DFT results

AlInSb2 in R3m, #160, Zn substitutional on Al (site 2 of 2), 1-in-8 replacement by DFT (LDA) (remark: doubtful: it includes the strain energy of another functional's geometry) -> substitution energy 0.54 eV
strontium peroxide in Cmcm, #63, K substitutional on Sr, 1-in-12 replacement by hybrid DFT (HSE06) (remark: doubtful: it includes the strain energy of another functional's geometry) -> substitution energy 4.33 eV
Al2ZnY8 in P-1, #2, Lu substitutional on Y (next to 2 Al, 10 Y and 1 Zn), 1-in-24 replacement by DFT (PBEsol) -> substitution energy 0.10 eV
skutterudite Pt4BaGe12, Cu substitutional on Pt, 1-in-8 replacement by DFT (r2SCAN) -> substitution energy 1.71 eV